## wurtzite AlN (space group P6$_{3}$mc), Y$_{\mathrm{Al}}$–Va$_{\mathrm{Al}}$ complex, charge 0, spin 3/2, about Cs symmetry, nucleus: N with 3 Al at 1.87 to 1.90 Å and 1 Y at 2.61 Å, 3.46 Å from the atom with the most spin
PBEsol on HSE06 geometries results
¹⁴N Fermi contact hyperfine constant: 5.41 MHz
axial part b of the ¹⁴N hyperfine interaction (A∥ = a$_{iso}$ + 2b): 4.70 MHz
¹⁴N quadrupole coupling constant e²qQ/h: 1.58 MHz
∫(ρ↑ − ρ↓) dV over the atom's Voronoi cell: 0.314 electrons